| Compound | Symmetry | Method | Remark | Calculated smallest valence-to-conduction band gap at the same k-point [eV] |
|---|---|---|---|---|
| Sb6S2Se3Te4 | Cm | HSE06 | doubtful: the gap is so narrow that the bands may be crossed or inverted | 0.033 |
| Ge₃Si | R3m | HSE06 | - | 1.169 |